Computed values

r2SCAN run on Cs7Au4At (#8) finished: avg. Bader vol. (Cs) = 47.3 Å3, avg. Bader vol. (Au) = 57.2 Å3, avg. Bader vol. (At) = 70.9 Å3
r2SCAN run on InMo6Se8 Chevrel phase finished: avg. Bader vol. (In) = 24.9 Å3, avg. Bader vol. (Mo) = 14.2 Å3, avg. Bader vol. (Se) = 26.9 Å3
r2SCAN run on Fe4CoNi (#12) finished: avg. Bader vol. (Fe) = 11.3 Å3, avg. Bader vol. (Co) = 11.9 Å3, avg. Bader vol. (Ni) = 12.3 Å3
r²SCAN+rVV10 run on C7H8N2O3 (#62) finished: avg. Bader vol. (C) = 9.2 Å3, avg. Bader vol. (H) = 5.3 Å3, avg. Bader vol. (O) = 14.7 Å3, avg. Bader vol. (N) = 11.6 Å3
r²SCAN+rVV10 run on Ta4MoS10 (Cm) finished: avg. Bader vol. (Ta) = 12.4 Å3, avg. Bader vol. (Mo) = 13.1 Å3, avg. Bader vol. (S) = 22.6 Å3
r2SCAN run on Fe4Ni15Cu (#123) finished: avg. Bader vol. (Fe) = 10.1 Å3, avg. Bader vol. (Ni) = 11.0 Å3, avg. Bader vol. (Cu) = 10.6 Å3
r2SCAN run on CaWON2 (#26) finished: avg. Bader vol. (Ca) = 11.9 Å3, avg. Bader vol. (W) = 10.5 Å3, avg. Bader vol. (O) = 13.6 Å3, avg. Bader vol. (N) = 14.1 Å3
r²SCAN+rVV10 run on C12H14N2O4Zn (#2) finished: avg. Bader vol. (N) = 11.8 Å3, avg. Bader vol. (H) = 6.3 Å3, avg. Bader vol. (Zn) = 10.3 Å3, avg. Bader vol. (C) = 9.4 Å3, avg. Bader vol. (O) = 15.3 Å3